DFT results

## cubic Mo (Im-3m, No. 229), cleavage along a (100) plane doped with Ti at Mo sites, 2.52 Ti per nm² or 1 per 4 primitive cells of the plane, neutral cell, cut between atomic planes 1.58 Å apart
DFT-r2SCAN results
remark: r2SCAN probably overstates the clean faces' magnetism
rigid separation energy (at a rigid opening of 2.2 Å): 6.260 J/m²
rigid separation energy (rigidly separated, far apart): 7.403 J/m²

## SiH(CH$_3$)$_3$ + CF$_3$ → SiH(CH$_2$)(CH$_3$)$_2$ + CHF$_3$ TS (abstraction, gas phase), doublet path
ωB97X-D3(BJ) results
C-H distance (breaking bond): 1.31 Å
C-H Mayer bond order (breaking bond): 0.59
C-H distance (forming bond): 1.39 Å
C-H Mayer bond order (forming bond): 0.45

## GaAs (F-43m), interstitial Cu at the Ga core of the Frank partial of vacancy type, Burgers vector 1/3⟨111⟩, line along ⟨110⟩, fault plane (111), lowest core structure found, one defect per 16.0 Å of line
HSE06 on r2SCAN geometries results
remark: not checked against measurements; includes the potential of a charged line, which depends on the cell
transition level above the bulk valence band (+1/-1, at the core): 0.86 eV

## aqueous-phase Si–C bond cleavage by H2O in a SiF$_3$-CH$_3$ cluster model of low-k organosilicate glass, 6 further explicit waters, in pure water, associative path
ωB97M-V/C-PCM//B3LYP-D4 results
remark: this method missed its lab check
Gibbs energy of the reactant complex relative to the separated reactants (25 °C): 30.8 kJ/mol
Gibbs energy of the first transition state relative to the separated reactants (Si-O forms, 25 °C): 38.3 kJ/mol
Gibbs energy of the first intermediate relative to the separated reactants (adduct, 25 °C): 40.1 kJ/mol
Gibbs energy of the second intermediate relative to the separated reactants (adduct, 25 °C): 33.2 kJ/mol
Gibbs energy of the third transition state relative to the separated reactants (Si-C breaks and H transfer, 25 °C): 149.3 kJ/mol
Gibbs energy of the product complex relative to the separated reactants (25 °C): -56.7 kJ/mol